{"compound": "RbLaSnBr6", "space_group": "P312", "system": "-1% biaxial strain in the (11-20) plane", "method": "r2SCAN meta-GGA", "out-of-plane strain ε⊥ for the (112̄0) orientation [%]": 1.143}
{"compound": "MgZrTeO₆", "space_group": "P312, no. 149", "system": "+2% biaxial strain in the (11-20) plane", "method": "HSE06 hybrid DFT", "out-of-plane strain ε⊥ for the (112̄0) orientation [%]": -1.468}
{"compound": "Sc₂PBi", "space_group": "P6₃/mmc, no. 194", "system": "+1.5% biaxial strain in the (11-20) plane", "method": "r2SCAN meta-GGA", "out-of-plane strain ε⊥ for the (112̄0) orientation [%]": -1.683}
{"compound": "WC-type HfS", "space_group": "P-6m2", "system": "+2.4% biaxial strain in the (11-20) plane", "method": "r2SCAN meta-GGA", "out-of-plane strain ε⊥ for the (112̄0) orientation [%]": -1.708}
{"compound": "B4PAs2Sb", "space_group": "R3m", "system": "+1% biaxial strain in the (11-20) plane", "method": "HSE06 hybrid DFT", "out-of-plane strain ε⊥ for the (112̄0) orientation [%]": -0.273}
{"compound": "KLiPdCl₆", "space_group": "P312, no. 149", "system": "-0.8% biaxial strain in the (11-20) plane", "method": "r2SCAN meta-GGA", "out-of-plane strain ε⊥ for the (112̄0) orientation [%]": 0.721}
{"compound": "ZnMg₃S₃Se", "space_group": "R3m, no. 160", "system": "+0.5% biaxial strain in the (11-20) plane", "method": "r2SCAN meta-GGA", "out-of-plane strain ε⊥ for the (112̄0) orientation [%]": -0.418}
{"compound": "33R-SiC", "system": "-1% biaxial strain in the (11-20) plane", "method": "DFT (PBEsol)", "out-of-plane strain ε⊥ for the (112̄0) orientation [%]": 0.377}
{"compound": "Hf₂InN", "space_group": "P6₃/mmc, no. 194", "system": "+3% biaxial strain in the (11-20) plane", "method": "r2SCAN meta-GGA", "out-of-plane strain ε⊥ for the (112̄0) orientation [%]": -1.632}
{"compound": "In₂GaNSb₂", "space_group": "P3m1, no. 156", "system": "-1.5% biaxial strain in the (11-20) plane", "method": "r2SCAN meta-GGA", "out-of-plane strain ε⊥ for the (112̄0) orientation [%]": 1.401}
{"compound": "Ga₃AlP₂As₂", "space_group": "R3m, no. 160", "system": "+1% biaxial strain in the (11-20) plane", "method": "r2SCAN meta-GGA", "out-of-plane strain ε⊥ for the (112̄0) orientation [%]": -0.502}
{"compound": "NiAs-type TiSe", "system": "+2% biaxial strain in the (11-20) plane", "method": "r2SCAN meta-GGA", "out-of-plane strain ε⊥ for the (112̄0) orientation [%]": -1.702}
{"compound": "KAgF₂", "space_group": "P6₃/mmc, no. 194", "system": "-3% biaxial strain in the (11-20) plane", "method": "r2SCAN meta-GGA", "out-of-plane strain ε⊥ for the (112̄0) orientation [%]": 3.982}
{"compound": "Ga2Al4N5P", "space_group": "P3m1", "system": "+2.25% biaxial strain in the (11-20) plane", "method": "r2SCAN meta-GGA", "out-of-plane strain ε⊥ for the (112̄0) orientation [%]": -1.298}
{"compound": "wurtzite CdSe", "space_group": "P63mc", "system": "-1.5% biaxial strain in the (11-20) plane", "method": "r2SCAN meta-GGA", "out-of-plane strain ε⊥ for the (112̄0) orientation [%]": 1.762}
{"compound": "La₂CoSn", "space_group": "R3m, no. 160", "system": "-0.8% biaxial strain in the (11-20) plane", "method": "r2SCAN meta-GGA", "out-of-plane strain ε⊥ for the (112̄0) orientation [%]": 0.685}